crystal & symmetry & case & method & remark & result \\
\hline
ScInN2 & C2/m & - & GGA-PBEsol & - & calculated VBM–CBM gap 1.41 eV \\
Ba$_2$LaTaO$_6$ & No. 148 & Sn dopant on a Ta site (SnTa), 1 in every 4 substituted & GGA-PBEsol & - & unit-cell edge length a 6.128 Å; lattice constant c 14.69 Å; doped-site bond distance d$_{avg}$, averaged over the 6 nearest neighbours 2.066 Å; lattice volume change on a per-atom basis 0.442 % \\
TiTaSi2 & Immm & (100) surface, 7.1 Å film & GGA-PBE & - & mean nearest-neighbour distance 2.573 Å; film thickness (nucleus to nucleus) 5.446 Å; separation of the closest pair of atoms 2.536 Å \\
Ni3GeSi2 & Pmmn & (001) surface, 9.5 Å film & GGA-PBE & - & γ$_{surf}$ 1.32 J m⁻² \\
AlSb & - & neutral Sb vacancy in a sheet, 36-atom cell, Al-rich & PET-OMAD-S (machine-learned potential) & - & formation energy 0.20 eV \\
GeP & - & two-dimensional structure & GGA-PBE & - & ionisation energy 5.67 eV \\
HfTiSi$_2$ & No. 31 & (100) slab, 3.7 Å thick layer & GGA-PBEsol & - & WF 4.21 eV \\
Li$_2$CaSiO$_4$ & No. 121 & (100) slab, 10.1 Å thick layer & r²SCAN & - & γ$_{surf}$ 1.16 J m⁻² \\
HfZrO$_4$ & No. 88 & (110) slab, 7.2 Å thick layer & MACE-MPA-0 (machine-learned potential) & - & γ$_{surf}$ 0.89 J m⁻² \\
Cs$_2$NaScF$_6$ & No. 225 & (110) slab, 12.1 Å thick layer & HSE & - & ionisation energy 9.24 eV \\
CoCu & P-6m2 & (11-20) surface, 4.9 Å film & WC & doubtful: it includes the strain energy of another functional's geometry & γ$_{surf}$ 2.61 J m⁻² \\
In$_2$SeS & No. 164 & - & PBE+D3(BJ) & - & formation energy from the elements -0.53 eV/atom \\